DFT results

* Y₂Sb [#139]: r²SCAN+rVV10 (remark: metallic, and in good metals electrons carry most of the heat) bulk over shear modulus 1.63, longitudinal sound speed 4.39 km/s, transverse sound speed 2.55 km/s, mean sound speed 2.83 km/s, Debye temperature 278 K, minimum lattice thermal conductivity 0.57 W/(m K)
* Mn3F8 [Cc]: r²SCAN+U+rVV10 bulk over shear modulus 1.85, longitudinal sound speed 3.74 km/s, transverse sound speed 2.09 km/s, mean sound speed 2.33 km/s, Debye temperature 294 K, minimum lattice thermal conductivity 0.79 W/(m K)